Calculated properties

| Crystal | Theory | Hirshfeld charge on the W in the first reactant [e] | H-F distance (reacting bond in the second reactant) [Å] | H-F Mayer bond order (reacting bond in the second reactant) |
|---|---|---|---|---|
| gas-phase addition reaction of WOCl4 with HF giving W(OH)Cl4F | ωB97X-D3(BJ) | 0.69 | 0.93 | 0.97 |